Calculations on melt-quenched amorphous 31.6Al₂O₃·43.4HfO₂·25TiO₂ with r2SCAN+rVV10 (remark: a learned potential made the glass) yield a mean Born charge (Al) of 3.03 e, a mean Born charge (Hf) of 4.85 e, a mean Born charge (O) of -2.22 e and a mean Born charge (Ti) of 4.48 e.
With r2SCAN+rVV10, we obtain for melt-quenched amorphous (SiO₂)₀.₇₉(TiO₂)₀.₂₁ (remark: a learned potential made the glass; the cells have voids) a mean Born charge (O) of -1.75 e, a mean Born charge (Si) of 3.43 e and a mean Born charge (Ti) of 3.80 e.
With r2SCAN+rVV10, we obtain for amorphous Ge25Sb14Se55Te6 (remark: a learned potential made the glass) a mean Born charge (Ge) of 2.38 e, a mean Born charge (Sb) of 2.90 e, a mean Born charge (Se) of -1.69 e and a mean Born charge (Te) of -1.05 e.
With r2SCAN+rVV10, we obtain for melt-quenched amorphous 55.8HfO₂·16.3Al₂O₃·27.9SiO₂ (remark: a learned potential made the glass) a mean Born charge (Al) of 2.94 e, a mean Born charge (Hf) of 4.71 e, a mean Born charge (O) of -2.10 e and a mean Born charge (Si) of 3.45 e.